First-principles data

r2SCAN+rVV10 and r2SCAN run on TiOF2 (C222_1) finished: 11 component of the elastic stiffness tensor in Voigt notation = 143 GPa, 12 component of the elastic stiffness tensor in Voigt notation = 25.7 GPa, 13 component of the elastic stiffness tensor in Voigt notation = 75.2 GPa, 22 component of the elastic stiffness tensor in Voigt notation = 54.5 GPa, 23 component of the elastic stiffness tensor in Voigt notation = 37.6 GPa, 33 component of the elastic stiffness tensor in Voigt notation = 186 GPa